First-principles data

HISS predicts that interstitial Ga near the interface of amorphous SiO2 on amorphous InGaZnO4 (model 2) (2.3 Å into the amorphous SiO2 from interface 2, bonded to 4 O at charge +3, bonded to 1 O at charge +1) (remark: one site in one model; not converged with the cell's size; its depth differs with its charge; the same calculation in HSE06 missed its lab check) has an effective correlation energy U_eff at charge state +2 of -1.17 eV.
HISS gives Zn_Hf near the a-HfO2/a-InGa3Zn2O8 interface (2.5 Å into the amorphous HfO2 from interface 2, at a site bonded to 6 O) (remark: one site in one model; includes a wider rearrangement of the stack; involves a charge at which the stack's own anions bond to each other; the same calculation in HSE06 missed its lab check) an effective correlation energy U_eff at charge state +2 of 0.82 eV.
HSE predicts that a Ga vacancy near the interface of Al2O3 on As-terminated In0.5Ga0.5As(001) (8.3 Å into the In0.5Ga0.5As from interface 1, the upper As-terminated (001) face of In0.5Ga0.5As against Al2O3, at a site bonded to 4 As) (remark: one site in one model; not converged with the cell's size; a broken-symmetry spin state; this method missed its lab check) has an effective correlation energy U_eff at charge state -2 of 0.36 eV.
r²SCAN gives O interstitial in 2:1:3 (In:Ga:Zn) amorphous In-Ga-Zn oxide (at a site where it rests at charge 0 as a peroxide ion, with O bonded to Zn at 2.01 Å, Ga at 2.13 Å, Zn at 2.39 Å, and O bonded to Zn at 1.98 Å, Zn at 2.09 Å, In at 2.50 Å) (remark: a learned potential made the glass; not checked against measurements, and a related check on crystals missed; a single hole may be bound too weakly; one site in one model; includes a lasting rearrangement of the glass) an effective correlation energy U of -0.32 eV.
TASK predicts that oxygen interstitial close to the amorphous ZrO2/amorphous Al2O3 interface (2.6 Å into the amorphous Al2O3 from interface 2, bonded to 2 Al + 1 O at charge +2, bonded to 3 Al at charge -2) (remark: one site in one model; the same calculation in HSE06 missed its lab check) has an effective correlation energy U_eff at charge state +1 of -0.61 eV.
HSE predicts that V_As close to the interface of Al2O3 and As-terminated GaAs(001) (3.6 Å into the GaAs from interface 1, the upper As-terminated (001) face of GaAs against Al2O3, at a site bonded to 4 Ga) (remark: one site in one model; includes a wider rearrangement of the stack; the defect moves or rebonds away from this site; this method missed its lab check) has an effective correlation energy U_eff at charge state +2 of -0.75 eV and an effective correlation energy U_eff at charge state +1 of 1.26 eV.
HSE gives V_Si near the interface of HfO2/SiO2 on Si(001) (1.7 Å into the Si from interface 1, the upper (001) face of Si against SiO2, at a site bonded to 4 Si) (remark: one site in one model; a nearby site is lower; a lower state of another sort isn't counted; the defect moves or rebonds away from this site; includes a wider rearrangement of the stack; this method missed its lab check) an effective correlation energy U_eff at charge state +1 of 0.43 eV and an effective correlation energy U_eff at charge state 0 of 0.26 eV.
r²SCAN predicts that interstitial oxygen in amorphous indium gallium oxide (In:Ga = 2:1) (at a site where it rests at charge 0 as a peroxide ion, with O bonded to In at 2.18 Å, In at 2.23 Å, In at 2.26 Å, and O bonded to In at 2.17 Å, In at 2.43 Å, In at 2.56 Å) (remark: a learned potential made the glass; not checked against measurements, and a related check on crystals missed; a single hole may be bound too weakly; one site in one model; a lower form of another sort isn't counted) has an effective correlation energy U of -0.95 eV.
HSE predicts that oxygen interstitial close to the amorphous HfO2/amorphous InGaZn4O7 interface (0.1 Å into the amorphous HfO2 from interface 2, bonded to 1 O at charge +2, bonded to 2 Hf + 1 In at charge -2) (remark: one site in one model; the defect moves or rebonds away from this site; not converged with the cell's size; its depth differs with its charge; this method missed its lab check) has an effective correlation energy U_eff at charge state -1 of -1.69 eV.
TASK gives oxygen interstitial close to the amorphous ZrO2/amorphous SiO2 interface (0.6 Å into the amorphous ZrO2 from interface 1, bonded to 2 O at charge +2, bonded to 2 Si + 1 Zr at charge -2) (remark: one site in one model; includes a wider rearrangement of the stack; the defect moves or rebonds away from this site; not converged with the cell's size; an unsure charge correction; its depth differs with its charge; the same calculation in HSE06 missed its lab check) an effective correlation energy U_eff at charge state -1 of -1.13 eV.
TASK gives a near-interface V_C for SiO2 on polar-face 4H-SiC (model 3) (3.2 Å into the 4H-SiC from interface 2, the C face, (000-1), of 4H-SiC against SiO2, at a site bonded to 4 Si) (remark: one site in one model; a nearby site is lower; a lower state of another sort isn't counted; includes a wider rearrangement of the stack; the carrier is trapped on other atoms nearby; involves a charge that breaks a bond of the interface's own; the same calculation in HSE06 missed its lab check) an effective correlation energy U_eff at charge state 0 of 1.65 eV.
HISS gives an O vacancy near the interface of HfO2 on GaN(0001) (0.8 Å into the amorphous HfO2 from interface 1, the Ga face, (0001), of GaN against HfO2, at a site bonded to 1 Ga + 2 Hf) (remark: one site in one model; includes a wider rearrangement of the stack; not converged with the cell's size; the same calculation in HSE06 missed its lab check) an effective correlation energy U_eff at charge state 0 of 2.58 eV and an effective correlation energy U_eff at charge state -1 of -0.22 eV.